compound	space group	case	theory	remark	atomic volume [A^3/atom]
orthorhombic TiTaSi	Fmmm	-	DFT (r2SCAN)	-	15.7
tetragonal SnPb3SeTe3	P4/mmm	+1% (001) biaxial strain	HISS+SOC	-	32.8
trigonal ReNbS3Se	P3m1	-	SCAN+rVV10	doubtful: the cell isn't fully relaxed	19.0
tetragonal ZnRu2P	P4/mmm	-	vdW-DF2	-	14.3
WC-type ZrSe	-	-	DFT-LDA	-	19.1
rhombohedral RhAgS2	R3m	-	hybrid DFT (HSE06)	-	18.1
cubic Zn4ScCa	F-43m	-	DFT (r2SCAN)	-	17.9
orthorhombic PtRuMoNb	Pmmm	-	r²SCAN+SOC	-	15.3